BaSn30MoSe32 (P1) by r2SCAN+rVV10 => density 6.05 g/cc, formation energy with respect to competing phases 43 meV per atom, cohesive energy per atom 3.61 eV/atom, total DOS at the Fermi energy 0.00 per eV per atom
Ta13W6Pb (I4/mmm) by PBEsol => density 17.34 g/cc, formation energy with respect to competing phases 38 meV per atom, total DOS at the Fermi energy 0.92 per eV per atom